{"formula": "Ca3MnCo2Ru3P6", "sg": "F222", "xc": "r2SCAN", "remark": "doubtful: it includes the strain energy of another functional's geometry", "mixing enthalpy with respect to I-4m2 CaMnRuP2 and I-4m2 CaCoRuP2 [meV per atom]": -3.194}